Compound; System; Functional; Remark; Result
the reaction SiHCH3* → SiCH3* + H* on Si-terminated HfSi(210) (axes b < c < a); -; RPBE//rev-vdW-DF2; not checked against measurements; reaction energy at infinite separation of the adsorbed species 0.64 eV
the reaction cyclo[C(CH2CH3)(SiCl2)CHCHCHCH]* → cyclo[C(CH2CH3)(SiCl)CHCHCHCH]* + Cl* on Ni/Si-terminated NiSi(010) (axes b < a < c); -; RPBE//rev-vdW-DF2; "not checked against measurements; may include a sideways shift of the top layer, which this method favours"; reaction energy at infinite separation of the adsorbed species -0.12 eV
borophosphosilicate glass with three B and two P to 14 Si (modelled as Si28B6P4O75); reaction B-O + CH3OH → B-OCH3 + H-O of one molecule with one B-O bond, lowest found in a search over such bonds; PBE0-D3(BJ) on r2SCAN+rVV10 geometries; "the same calculation in r2SCAN+rVV10 missed its lab check on reaction energies; the glass is a bond-switching model"; ΔrE relative to the infinitely separated molecule and glass, negative if exoergic -0.90 eV
the reaction cyclo[CH2CH2CH2CH2CH2CH2]* → cyclo[CH2CH2CH2CH2CH2CH]* + H* on Si-terminated C49-TiSi2(021) (axes a < c < b); -; RPBE//rev-vdW-DF2; not checked against measurements; reaction energy at infinite separation of the adsorbed species 0.15 eV
Ir(100): cyclo[CCCHCH(O)CHCH]* → cyclo[CCCHCCH(O)CH]* + H*; -; r2SCAN+rVV10//rev-vdW-DF2; not checked against measurements; reaction energy at infinite separation of the adsorbed species 0.93 eV
Al₂SiO₅ glass; reaction Al-O + H2 → Al-H + H-O of one molecule with one Al-O bond, at one 1.7 Å bond picked for a low transition state and for a low product, with the attacked Al bonded to 4 O, and the leaving O to 2 Al at an angle of 126° to the bond; r2SCAN on r2SCAN+rVV10 geometries; "the same calculation in r2SCAN+rVV10 missed its lab check on reaction energies; a learned potential made the glass; the search is unsure in glasses with a metal; the attacked bond doesn't fully break"; ΔrE relative to the infinitely separated molecule and glass, negative if exoergic 0.37 eV
the reaction N2H4* → 2 NH2* on Rh(211) precovered with 1.7 (MeCp) per nm²; 1.78 nm² cell; rev-vdW-DF2; "not checked against measurements; the layer has a lower arrangement that the search missed"; reaction energy at infinite separation of the adsorbed species -2.23 eV
SiH₂(CH₃)₂(a) → SiH(CH₃)₂(a) + H(a) on the Co(0001) facet; -; RPBE//rev-vdW-DF2; not checked against measurements; reaction energy at infinite separation of the adsorbed species -1.14 eV
bixbyite In₂O₃(111) with a bridging hydroxyl coverage of 3.4 OH/nm²; reaction O-H* + Ta(NMe2)5 → O-Ta(NMe2)4* + HNMe2 (first ligand exchange), 1.78 nm² cell; RPBE//r2SCAN+rVV10; "not checked against measurements; charge probably enters the slab's conduction band, so it's sensitive to the k-mesh and method"; "reaction energy ΔE, separated reactants → adsorbed products (before desorption) 0.34 eV; desorption energy of the gaseous product -0.36 eV"
the reaction Al(CH3)3* → Al(CH3)2* + CH3* on Al/Ni-terminated NiAl(110) precovered with 1.2 iPr-amd per nm²; 1.64 nm² cell, iPr-amd: N,N'-diisopropylacetamidinate; RPBE//rev-vdW-DF2; this method puts whole depositions too far uphill; reaction energy at infinite separation of the adsorbed species -0.65 eV
cleavage of SiH₂Cl₂* into SiHCl₂* + H* on a tetragonal WSi₂(112) slab terminated by Si and pre-covered by 4.8 CH₃ per nm²; 1.24 nm² cell; r2SCAN+rVV10//rev-vdW-DF2; "not checked against measurements; the surface itself rearranges; the layer rearranges into a higher form than its reference, and a lower one may exist"; reaction energy at infinite separation of the adsorbed species -0.39 eV
the reaction CCHCHCHC* → CHCHCHC* + C* on Pt(111); -; rev-vdW-DF2; not checked against measurements; reaction energy at infinite separation of the adsorbed species 0.67 eV
reaction HfH(NH2)CpCl2* → HfH(NH2)Cl2* + (Cp)* on Hf/N-terminated HfN(100); -; RPBE//rev-vdW-DF2; this method puts whole depositions too far uphill; reaction energy at infinite separation of the adsorbed species 0.09 eV
a-SiO₂ with a free-OH surface coverage of 1.4 groups/nm²; etch step (*O)3Si(OH) + HF(g) + NH3(g) → (*O)3SiF + H2O(g) + NH3(g) (HF replacing OH, with NH3 as the proton's relay), at the Si that starts bonded to O at 1.62, O at 1.64, O at 1.64 and O at 1.66 Å, whose 1.62 Å bond breaks, 1.45 nm² cell; RPBE//r2SCAN+rVV10; "not checked against measurements; one patch of a glass that a learned potential made; one site of one small amorphous model; other bonds change too; the surface is metastable, as it has a lower form"; net energy change from isolated reactants to isolated products -0.46 eV
reaction MoCp2* → Mo(Cp)* + (Cp)* on Si-terminated hexagonal MoSi2(10-11); -; optB88-vdW//rev-vdW-DF2; "this method puts whole depositions too far uphill; the surface itself rearranges"; reaction energy at infinite separation of the adsorbed species -0.01 eV
CH₃OH* dissociation to CH₂OH* + H* on N(CH₃)₂/Mo(321) with 3.6 N(CH₃)₂ species/nm²; 1.11 nm² cell; rev-vdW-DF2; not checked against measurements; reaction energy at infinite separation of the adsorbed species -0.23 eV
reaction Al(CH₃)₂ClI* → Al(CH₃)ClI* + CH₃* on Al/Cu-terminated θ-CuAl₂(101); -; r2SCAN+rVV10//rev-vdW-DF2; this method puts whole depositions too far uphill; reaction energy at infinite separation of the adsorbed species -0.52 eV
amorphous SiOCN network in which 11% of the atoms are hydrogen (simulation cell Si₄₀O₄₀N₁₈C₁₀H₁₄); reaction Si-O + HBr → Si-Br + H-O of one molecule with one Si-O bond, at one 1.67 Å bond picked for a low product, with the attacked Si bonded to 3 O and 1 C, and the leaving O to 2 Si at an angle of 153° to the bond; PBE0-D3(BJ) on r2SCAN+rVV10 geometries; "the same calculation in r2SCAN+rVV10 missed its lab check on reaction energies; the glass is a bond-switching model"; ΔrE relative to the infinitely separated molecule and glass, negative if exoergic -0.59 eV
reaction Mo((CH3)3CNH)((CH3)3CN)N* → Mo((CH3)3CN)N* + (CH3)3CNH* on Mo/N-terminated β-Mo2N(001); -; rev-vdW-DF2; "this method puts whole depositions too far uphill; the program warned about an electronic state"; reaction energy at infinite separation of the adsorbed species 0.56 eV
GeSe₂ glass; reaction Ge-Se + HCl → Ge-Cl + H-Se of one molecule with one Ge-Se bond, at one 2.4 Å bond picked for a low product, with the attacked Ge bonded to 4 Se, and the leaving Se to 2 Ge at an angle of 79° to the bond; r2SCAN+rVV10; "this method missed its lab check on reaction energies; a learned potential made the glass"; ΔrE relative to the infinitely separated molecule and glass, negative if exoergic -0.33 eV
β2 phase of the otherwise clean InAs(001)-(2×4) surface; "reaction C2H5* → H* + C2H4(g) (β-hydride elimination; the group's β H atom goes to a surface As atom that is bonded to its site) at a threefold atom at the trench's edge and the dimer atom that it bears (In-C2H5 and bare As), 2.96 nm² cell"; RPBE//r2SCAN+rVV10; not checked against measurements; "energy change of reaction, final state = separated products 0.60 eV; reaction energy to the adsorbed products, before desorption 0.88 eV; desorption energy of the gaseous product -0.27 eV"
the reaction Ta(CH3)2Cl2* → Ta(CH3)Cl2* + CH3* on N-terminated ε-TaN(10-11); -; r2SCAN+rVV10//rev-vdW-DF2; this method puts whole depositions too far uphill; reaction energy at infinite separation of the adsorbed species -0.65 eV
CH₃C(C)C(C)CH₂* → CH₂C(C)C(C)CH₂* + H* on Al/Ru-terminated RuAl(110); -; RPBE//rev-vdW-DF2; not checked against measurements; reaction energy at infinite separation of the adsorbed species 0.02 eV
Ta(110) with 0.8 Cl per nm² on its terrace; etch step *TaOCl2 + *Cl → TaOCl3(g) (the Ta is an adatom, and takes Cl from the terrace), 1.23 nm² cell; RPBE//r2SCAN+rVV10; not checked against measurements; "reaction energy with the separated products as the final state 2.83 eV; reaction energy to the adsorbed products, before desorption 0.61 eV; product desorption energy 2.22 eV; reaction energy, final state the adsorbed product in its most stable form found 0.62 eV; energy to desorb the gaseous product from its lowest-energy adsorbed form found 2.20 eV"
elementary step Si₂H₆* → SiH₃SiH₂* + H* on the Co/Si-terminated CoSi(100) surface precovered by 1.3 iPr-amd nm⁻²; 1.56 nm² cell, iPr-amd: N,N'-diisopropylacetamidinate; rev-vdW-DF2; "not checked against measurements; it may split as it lands"; reaction energy at infinite separation of the adsorbed species -0.66 eV
the reaction TaF5* → TaF4* + F* on Al-terminated Al3Ta(110) precovered with 2.9 I per nm²; 1.4 nm² cell; r2SCAN+rVV10//rev-vdW-DF2; "this method puts whole depositions too far uphill; an adsorbed state may be short-lived"; reaction energy at infinite separation of the adsorbed species -0.04 eV
Ge(111) with one F bonded to every outermost Ge atom; "etch step (*Ge)2GeF2 + Br(g) → (*Ge)GeBrF2 + *Ge• (Br• breaking the Ge-Ge back bond; once the site has reacted with 1 F2), 1.25 nm² cell"; HSE06-D3(BJ)//r2SCAN+rVV10 with a ωB97M-V cluster correction; "not checked against measurements; an adsorbed atom starts beneath the surface; its electronic state is in doubt; without the halogen atom's spin-orbit coupling"; reaction energy from the separated reactants to the product -1.38 eV
Si0.5Ge0.5(100)-(2×1), with one Cl on each dimer atom; "etch step (*Si)GeCl3 + Cl(g) → *Si• + GeCl4(g) (Cl• breaking the last Ge-Si back bond, from the Ge side; once the site has reacted with 2 Cl2), at a site where one Ge atom starts bonded to Cl at 2.17, Cl at 2.17, Cl at 2.17, Si at 2.52 Å, 1.22 nm² cell"; r2SCAN+rVV10; "not checked against measurements; includes the strain of a crowded layer; its electronic state is in doubt; one random arrangement of the alloy; without the halogen atom's spin-orbit coupling"; reaction energy before product desorption, relative to the separated reactants -3.66 eV
reaction Al(CH3)* → Al* + CH3* on Al/Rh-terminated RhAl(110) precovered with 5.9 Al(CH3) per nm²; 1.01 nm² cell; rev-vdW-DF2; "this method puts whole depositions too far uphill; the layer rearranges into a higher form than its reference, and a lower one may exist"; reaction energy at infinite separation of the adsorbed species 1.69 eV
elementary step CH₂NH₂* → CHNH₂* + H* on the Al/Cu-terminated η2-CuAl(001) surface, with cell axes ordered b < c < a; -; rev-vdW-DF2; not checked against measurements; reaction energy at infinite separation of the adsorbed species 0.85 eV
hydroxylated α-Al2O3(0001), with 15.3 bridging OH per nm²; "reaction O-H* + O-SiHCl2* → (O)2SiHCl* + HCl (later ligand exchange; following O-H* + SiHCl3 → O-SiHCl2* + HCl; the grafted Si is bonded to one O of the surface), 1.37 nm² cell"; RPBE//r2SCAN+rVV10; not checked against measurements; energy change of reaction to the separated products at the most favorable site identified 0.10 eV
As₂Se₃ glass; reaction As-As + HCl → As-Cl + H-As of one molecule with one As-As bond, mean over 3 typical bonds; r2SCAN+rVV10; "this method missed its lab check on reaction energies; a learned potential made the glass; many such bonds gave no path; at some sites the attacked bond doesn't fully break"; ΔrE relative to the infinitely separated molecule and glass, negative if exoergic 0.28 eV